Calculated properties

NiZn$_6$ [Cmcm], V$_{\mathrm{Zn}}^{0}$ (next to 2 Ni and 7 Zn), 28 atoms/cell by r2SCAN+rVV10 -> density of states within about 0.4 eV of the Fermi level 0.298 states/eV per atom
BeS$_4$Zn$_3$ [P$\bar{4}$3m] by r2SCAN meta-GGA -> energy of formation -1.05 eV per atom
Ge$_2$O$_6$Zr [P$\bar{3}$1m], (11$\bar{2}$0) face, thickness t = 9.8 Å by HSE06 hybrid DFT -> ionization potential 8.67 eV
2H-tungsten ditelluride [P6$_3$/mmc], 2D sheet, 1-layer-thick film by PBE0@PBE -> electron affinity 3.01 eV
RaAgPoF [P4/nmm], (101) surface, 8.4 Å film by r2SCAN meta-GGA -> ionization potential 2.64 eV
AgCu$_2$ [I4/mmm], V$_{\mathrm{Cu}}^{0}$, 27-atom cell, Cu-rich growth conditions by AM05 (remark: doubtful: it includes the strain energy of another functional's geometry) -> defect formation energy 0.99 eV
Ta2Co3Au2 [R-3m], neutral Co interstitial, 28-atom cell by r2SCAN meta-GGA (remark: doubtful: the cells may be in different spin or electronic states, so their differences needn't come from the stated change) -> density of states within about 0.4 eV of the Fermi level 0.553 states/eV per atom
CsH$_2$Rb [Cmmm], at a (110) biaxial strain of +1.2% by AM05 -> calculated widest gap near the Fermi level 2.326 eV, calculated gap between filled and empty levels 2.326 eV